Compound	Symmetry	Case	Functional	Remark	Result
ordered Zn0.5Cd0.5O2	No. 14	-	r2SCAN	doubtful	electron effective mass 1.33 electron masses
PtPd3Al3Si	No. 146	Ag(Pt), substitution level 1/4	PBEsol	-	substitution energy 2.16 eV
MgTaPt2	No. 123	-	MACE-MPA-0 (machine-learned potential)	-	bulk modulus 152 GPa
TiV2Ru	No. 216	(110) surface, 6.4 Å thick layer	r2SCAN+SOC	-	work function 4.59 eV
SnPtTeS3	No. 1	-	rev-vdW-DF2	-	computed band gap 0.40 eV
MnFe3Co	No. 44	-	PBEsol+DMFT	-	largest lasting moment of a d shell in the paramagnet 0.815 μB; largest instantaneous moment of a d shell 2.205 μB; mass enhancement of the quasiparticles 1.964
ordered Zr0.5Ti0.5Ge0.5Si1.5	No. 5	(100) surface, 6.5 Å thick layer	LDA	doubtful: it includes the strain energy of another functional's geometry	surface energy 1.85 J/m²
IrCo2Ni	No. 119	V(Co)⁰ (site 1 of 2), 32-atom supercell	r2SCAN+rVV10	-	density of states within about 0.4 eV of the Fermi level 0.811 states/eV per atom; spin polarisation near the Fermi level -43.83 %; net spin moment of the cell 43.33 μB; largest spin moment on one atom 2.145 μB
ordered Pb2SnS1.5Se1.5	No. 25	V(Pb)⁰ (site 2 of 4), 24-atom supercell	LDA	-	computed gap between filled and empty levels 0.000 eV
ZrSnO4	No. 15	(001) surface, 3.8 Å thick layer	rigid-ion Morse (force field)	-	surface energy 1.77 J/m²
In8P5As3	Cm	Fe substituting for In (site 5 of 6), 1 in 16	r2SCAN+rVV10	-	substitution energy 1.43 eV
Y4ScAu5	No. 123	(110) surface, 9.9 Å thick layer	vdW-DF3-opt2	doubtful: it includes the strain energy of another functional's geometry	surface energy 1.20 J/m²
ZnAl4O7	No. 15	V(O)⁰ (site 1 of 4), 48-atom cell, μi = μi(pure element)	r2SCAN	-	formation energy 6.81 eV
Sr2ZnO3	No. 71	S(O) (next to 1 Zn), substitution level 1/15	MACE-MPA-0 (machine-learned potential)	-	substitution energy 2.35 eV
KLi6IrO6	No. 166	Ir(Li)⁰, 28-atom supercell	PBEsol	-	density of states within about 0.4 eV of the Fermi level 0.315 states/eV per atom; spin polarisation near the Fermi level -23.93 %; net spin moment of the cell 1.928 μB; largest spin moment on one atom 0.595 μB
Ca2MnBiO6	No. 12	-	MACE-MPA-0 (machine-learned potential)	-	volume 13.1 Å³ per atom
Mo3Rh	Pm-3n	-	r2SCAN	-	density of states within about 0.4 eV of the Fermi level 1.143 states/eV per atom; shear modulus (Hill average) 105.1 GPa; Young's modulus (Hill average) 280.2 GPa; elastic constant C11 509.6 GPa; elastic constant C12 165.2 GPa; elastic constant C44 74.62 GPa
ordered In0.25Al0.75P0.75As0.25	No. 8	(010) surface, 9.9 Å thick layer	PBEsol	-	ionization energy 5.52 eV
MgPd4As2	No. 1	V(Mg)⁰ (12-fold site), 28-atom cell, μi = μi(pure element)	r2SCAN	doubtful: it includes the strain energy of another functional's geometry	formation energy 1.65 eV
RbPbAs	No. 186	V(Pb)⁰, 24-atom supercell	LDA	-	computed widest gap near the Fermi level 0.235 eV; computed gap between filled and empty levels 0.000 eV
CuAs2Se	No. 156	-	rVV10	-	lattice constant a 3.837 Å; lattice constant c 7.034 Å
TaCoNi2	I-4m2	(100) surface, 5.4 Å film	MS-PBEl	-	work function 4.37 eV
HfTa2Al2	-	(100) film, about 11 Å thick (on the ordered crystal's own axes), with Mg for the outermost Al	r2SCAN	-	density of states within about 0.2 eV of the Fermi level 0.984 states/eV per atom
Cs4O5At	No. 79	O(i)⁰, 30-atom cell, μi = μi(pure element)	MS-PBEl	doubtful: it includes the strain energy of another functional's geometry	formation energy 1.77 eV